* hydroxylated m-HfO2(-111) (2.3 terminal OH/nm², 2.3 bridging OH/nm²), reaction O-H* + MoCl5 → O-MoCl4* + HCl at a full inhibitor layer of (dimethylamino)trimethylsilane (bound by SiMe3(NMe2) + H* → SiC3H9* + C2H7N; 3.1 per nm²), less one molecule per cell,, supercell area 1.31 nm², p_gas = 10 Pa: transition-state theory on HSE06-D3(BJ)//r2SCAN+rVV10 (remark: not checked against measurements; from a constrained structure, not a true saddle; the reference layer relaxed to a lower form; with estimated vibrations) log10 of net reaction events per site per second at 250 °C, disregarding competing reactions 4.1, log10 of net reaction events per site per second at 400 °C, disregarding competing reactions 4.1, log10 of net reaction events per site per second at 550 °C, disregarding competing reactions 4.0